Within DFT-r2SCAN, O solute at the Σ19 (116)/[1-10] symmetrical tilt grain boundary of bcc Mo (Mo substitutional site, 2.0 Å off the boundary plane, 1 solute/0.61 nm²) (remark: this method missed its lab check; the solute relaxes over 1 Å off that site) is found to have an energy change on moving the solute from an interstitial site in bulk Mo to the segregation site of -1.53 eV. The reaction C-H* + RuO4 → C-(RuO4·H)* at a full inhibitor layer of butyl(dimethylamino)dimethylsilane (bound by SiMe2(nBu)(NMe2) + H* → SiC6H15* + C2H7N; 0.7 per nm²) on methylated amorphous SiO2 (a model of SiOCH), with 2.8 Si-CH3 and 1.4 OH per nm² (1.45 nm² cell, gas at 10 Pa) was studied in transition-state theory on r2SCAN+rVV10 (remark: not checked against measurements; one patch of a glass that a learned potential made; the product can fall back, so it assumes a further step that takes 1 s; the slab may have a lower form; with estimated vibrations), where its log10 of net reaction events per site per second at 150 °C, disregarding competing reactions equals -9.5, its log10 of net reaction events per site per second at 250 °C, disregarding competing reactions equals -7.6 and its log10 of net reaction events per site per second at 350 °C, disregarding competing reactions equals -7.3. the aqueous oxidation of the Si-H bond of Si(GeH3)2(SiH3)-H (a cluster model of SiGe) by peracetic acid (3 further explicit waters, etchant at 1 mol/L, one-step oxidation) was studied in ωB97M-V/SMD//B3LYP-D4 (remark: this method missed its lab check; B3LYP-D4 and ωB97M-V disagree, so the saddle may be misplaced; probably too high, as this functional overestimates saddles with a long O-O bond), where its Gibbs energy of activation at 25 °C taken as the largest increase from the reactants or any preceding minimum equals 140.0 kJ/mol, its common logarithm of the transition-state theory (TST) rate per bond per second in 1 molar etchant at 25 °C equals -11.7 and its decimal logarithm of the second-order Eyring rate coefficient per bond in dm³ mol⁻¹ s⁻¹ at 25 °C and infinite dilution equals -11.7. gaseous [NiBr2]2 was studied in PBE0-D3(BJ) (remark: a ground state's spin is unsure), where its energy of the quintet relative to the singlet equals 2.2 kJ/mol. Within ωB97M-V//ωB97X-D3(BJ), gaseous GaMe2(OH) (name: hydroxodimethylgallium) (remark: not checked against measurements; the ion is at best metastable) is found to have an adiabatic electron affinity of -0.11 eV and a vertical detachment energy of the anion of 0.75 eV. interstitial O at the coincidence interface of Si-terminated NiSi2(111) with Ta-terminated WC-type TaN(0001) (one solute atom per 0.88 nm², matched at 7:12 surface cells, rotated by 10.9°, TaN strained by -1% and -1%) was studied in DFT-r2SCAN (remark: this method missed its lab check; an idealized interface, with no sites tried inside the TaN; the host has moments that may be an artifact; the conductor would break within itself first), where its Rice-Wang embrittlement energy per solute atom, signed negative for embrittlers and positive for cohesion enhancers, solute ending up on the TaN fracture surface equals -2.70 eV and its shift in the work of separation per unit interface area due to segregation, for cleavage leaving the solute on TaN equals -0.49 J/m^2. Within r2SCAN + T-matrix and Boltzmann transport, phosphorus on the oxygen site (P(O)) in rock-salt MgO (-1 charge state, excluding phonon scattering by free carriers) (remark: this method missed its lab check on dopants that give free carriers; the defect's scattering is probably a little low) is found to have a concentration of defects at which the phonon thermal conductivity at 300 K falls by 10% of 2.1e+19 cm⁻³ and a concentration of defects at which the phonon thermal conductivity at 300 K falls by 50% of 3.9e+20 cm⁻³. A C atom (in C2H5; bonded to 2 H and C, and to Si of the surface) of reacted GaEt3 (split into C4H10ClGa (with Cl from the slab, with no bond to the surface) and C2H5 (on Si)) on dimerized Si(100) (2×1) with a monolayer of Cl, one on each dimer atom (coverage 0.85 × 10¹⁴ cm⁻²) was studied in HSE06 ΔSCF on r2SCAN+rVV10 geometries (remark: its lab check passed, but had no case like this; other products may be lower), where its C 1s XPS peak position on a binding-energy scale zeroed at the adsorbate-free surface's vacuum level and calibrated with one measured line equals 289.24 eV. an isolated neutral P–Te atom pair (head-on approach along the lowest potential curve found, at the stated c.m. energy) was studied in scalar-relativistic PBE0 (remark: not checked against measurements), where its closest-approach distance at 1000 eV equals 0.569 Å and its closest-approach distance at 3000 eV equals 0.3827 Å. Within HSE06 on r2SCAN geometries, a Ga atom (bonded to 4 O; 3.72 Å from the defect) at an O vacancy holding two H (charge 0; as two H on metals; the missing O was bonded to 1 In, 1 Ga and 2 Zn; nearest metals Ga at 1.9 Å, Zn at 2.1 Å, Zn at 3.1 Å, In at 3.3 Å and In at 3.4 Å) in InGaZnO4 quenched into the amorphous state at 270 K ps⁻¹ (remark: such values missed their lab check; a learned potential made the glass; includes a lasting rearrangement of the glass) is found to have a C_Q (e²qQ/h) of ⁷¹Ga of 23.0 MHz. Within r2SCAN ΔSCF on r2SCAN+rVV10 geometries, an O atom (in OH; bonded to H, and to Si of the surface; accepting an H bond from O) of reacted H2O2 (split into 2 × OH (on Si)) on clean NiSi(010) surface (indexed in Pnma with b as the shortest axis) (coverage 0.89 × 10¹⁴ cm⁻²) (remark: not checked against measurements; the thin slab distorts; the surface is metastable, as it has a lower form; other products may be lower) is found to have a ΔBE(O 1s) vs. O bonded to H and O in H2O2(g), adsorbate-free work function added of -4.12 eV, an initial-state part of the O 1s shift (relative to O bonded to H and O in gaseous H2O2, after adding the adsorbate-free surface's work function) of -0.66 eV and a final-state (screening) part of the O 1s shift (relative to O bonded to H and O in gaseous H2O2, after adding the adsorbate-free surface's work function) of -3.46 eV. Within r2SCAN+rVV10, the reaction Si-N + HBr → Si-Br + H-N of one molecule with one Si-N bond in amorphous SiCN:H dielectric whose H atomic fraction is 39% (represented by Si36N22C28H54) (single representative site, d(Si–N) = 1.77 Å, attacked Si coordination: 3 N + 1 C, leaving N coordination: 3 Si, ∠Si–N–Si = 118° and 122° to the breaking bond) (remark: the glass is a bond-switching model; the molecule is no longer intact at the start) is found to have a ZPE correction to the energy of the reactant complex (relative to the isolated molecule and pristine glass) of 0.16 eV. Within r2SCAN-D4//ωB97X-D3(BJ), the gas-phase ion-pair formation e⁻ + InCl3(thf) → InCl3⁻ + THF⁺ + e⁻ (thf: tetrahydrofuran) (remark: not checked against measurements) is found to have a thermochemical threshold at 0 K of 7.55 eV. the polar Pca2₁ phase of ZrO2 with 12.5 cat.% Y and 12.5 cat.% Nb (mechanically free, single Zr24Y4Nb4O64 SQS, monodomain, long axis as 1, polarization as 3, sign of P taken from the fluorite reference) was studied in r2SCAN+rVV10 (remark: not checked against measurements), where its elastic tensor component C44 equals 81 GPa, its elastic tensor component C55 equals 78 GPa and its elastic tensor component C66 equals 116 GPa. rutile TiO2 with 1 Zn for Ti and 2 interstitial H in 8 formula units (lowest arrangement found, stress-free, space group Cm) was studied in r2SCAN+rVV10 (remark: not checked against measurements), where its average bond length at the Ti sites equals 1.943 Å, its shortest Ti bond length equals 1.839 Å, its Ti effective coordination number equals 5.6, its maximum deviation of titanium from its ideal crystallographic position equals 0.21 Å, its average bond length at the Zn sites equals 2.060 Å and its shortest Zn bond length equals 1.996 Å. Within HSE06 on r2SCAN geometries, an O atom (bonded to 1 In, 1 Ga and 1 Zn; 3.64 Å from the defect) at interstitial H (charge -1; as a hydroxyl; nearest metals Ga at 2.4 Å, In at 2.5 Å, Ga at 2.8 Å, Ga at 2.9 Å and In at 3.0 Å) in non-crystalline In–Ga–Zn oxide with [In]:[Ga]:[Zn] = 1:2:1 (remark: such values missed their lab check; a learned potential made the glass; it may ionize in a larger cell; metals trap two of the electrons, and in HSE06 such forms are almost never as stable as charge +1; includes a lasting rearrangement of the glass; the sign means little, as η is near 1) is found to have a C_Q (e²qQ/h) of ¹⁷O of 5.33 MHz. Within RPBE//r2SCAN+rVV10, the reaction MoCl5 → MoCl4* + Cl* (dissociative adsorption) on bare Rh(111) (0.99 nm² cell) (remark: r2SCAN+rVV10 missed its lab check on barriers; its electronic state is in doubt; r2SCAN+rVV10's magnetism here may be an artefact) is found to have an activation barrier relative to the adsorbed state of 0.12 eV, an ETS relative to separated reactants of -1.95 eV and an activation energy for the back reaction of 0.30 eV. An I atom (bonded to 3 Ir of the surface) of reacted SiH2I2 (split into HISi (on Ir and O), OH (with O from the slab, with no bond to the surface) and I (on Ir)) on Ir(111), with a quarter layer of O in fcc hollows (2×2) (coverage 0.98 per nm²) was studied in r2SCAN ΔSCF on r2SCAN+rVV10 geometries (remark: not checked against measurements; other products may be lower), where its BE(I 3d5/2) + Φ(adsorbate-free surface) − BE(I 3d5/2, I bonded to Si in SiH2I2 gas) equals -1.57 eV, its I 3d5/2 CLS in the initial-state approximation, relative to I bonded to Si in gas-phase SiH2I2, after addition of the adsorbate-free slab's work function equals 1.75 eV and its final-state contribution to the I 3d5/2 core-level shift relative to I bonded to Si in gas-phase SiH2I2, with the work function of the adsorbate-free surface added equals -3.32 eV. the asymmetric 21.8° grain boundary (1 -5 3)/(1 -17 5) (Σ21) in CsCl-type IrAl was studied in PBEsol + spin-orbit coupling + Landauer transport (remark: the same calculation in r2SCAN missed its lab check on pure metals' clean boundaries; may not be converged), where its area-normalized resistance equals 6.74 fΩ m², its average electron reflection coefficient, incident from the (1 -5 3) grain equals 67.3 %, its average electron reflection coefficient, incident from the (1 -17 5) grain equals 68.0 % and its G/A (Landauer) equals 0.1004 ×10¹⁵ S/m². Within r2SCAN+rVV10, pseudomorphic Re/Nb(100) (remark: this method missed its lab check on wetting) is found to have an energy per atom to add ML 1, referenced to strain-free bulk metal (negative if wetting) of 0.50 eV, an energy change per atom on transferring metal from its unstrained bulk to monolayer 2 of 0.33 eV, an energy change per atom on transferring metal from its unstrained bulk to monolayer 3 of 0.15 eV, an excess surface energy of the monolayer-covered substrate over the bare substrate, bulk-metal reference of 0.73 J/m^2, an energy released per atom on forming the first monolayer from free gas-phase atoms (positive if exothermic) of 7.46 eV and an energy per atom to bury the first monolayer beneath the top substrate layer of -0.90 eV. Within HSE06-D3(BJ)//r2SCAN+rVV10, the reaction Ru(tmm)(CO)3 → Ru(tmm)(CO)2* + CO (Ru(tmm)(CO)3 = tricarbonyl(trimethylenemethane)ruthenium) on a-Ta2O5 (4.7 OH/nm²) (slab cell with a surface area of 1.27 nm²) (remark: r2SCAN+rVV10 missed its lab check on barriers; one patch of a glass that a learned potential made; the slab has a lower form) is found to have an activation energy from the adsorbed state of 1.76 eV and an ETS relative to the separated reactants of 0.64 eV. gaseous AlMeCl2 (name: dichloro(methyl)aluminium) was studied in B2GP-PLYP-D3(BJ)//ωB97X-D3(BJ) (remark: not checked against measurements), where its adiabatic electron affinity equals 0.77 eV and its vertical detachment energy of the anion equals 1.89 eV. An In atom (bonded to 5 O; to 6 O without the defect; 2.22 Å from the defect) at an O vacancy (charge +2; the missing O was bonded to 3 In and 1 Ga; nearest metals In at 2.2 Å, In at 2.4 Å, Ga at 2.6 Å, In at 2.8 Å and In at 3.8 Å) in non-crystalline In–Ga–Zn oxide with [In]:[Ga]:[Zn] = 4:1:1 was studied in DFT-r2SCAN (remark: not checked against measurements; a learned potential made the glass; without the cell's charged background, about 0.2 eV higher per unit of positive charge; with the core hole its sign may differ), where its initial-state In 1s binding energy relative to the average for indium in the defect-free film equals 1.00 eV and its initial-state ΔBE(In 1s) vs. the same atom without the defect equals 0.42 eV. Within HSE06 on r2SCAN geometries, a Ga atom (bonded to 4 O; 2.86 Å from the defect) at an O vacancy holding one H (charge +1; as H on metal; the missing O was bonded to 1 In and 2 Ga; nearest metals Ga at 1.9 Å, In at 2.5 Å, Ga at 2.9 Å, Ga at 2.9 Å and Ga at 3.3 Å) in non-crystalline In–Ga–Zn oxide with [In]:[Ga]:[Zn] = 1:4:1 (remark: such values missed their lab check; a learned potential made the glass) is found to have a C_Q (e²qQ/h) of ⁷¹Ga of 57.8 MHz.